* ScZn2BiO6 (R3): r2SCAN (remark: without LO-TO splitting) highest optical phonon frequency at Γ 642 cm^-1
* GaZnZr (F-43m), keeping the ZrCuGa lattice: r2SCAN room-temperature resistivity 72.4 uOhm cm
* Al2Te2S (P1): r2SCAN ΔH_f -0.74 eV/atom
* La2PtAl3 (R-3m), at 1 GPa: PBEsol calculated band-gap energy 0.00 eV